brookite TiO₂ (#61) / Buckingham (force field) / relative energy (anatase structure taken as zero) -41.81 meV/atom
SiO2 (C2/m) / non-SCC DFTB (tight binding) / relative energy (anatase structure taken as zero) -43.48 meV/atom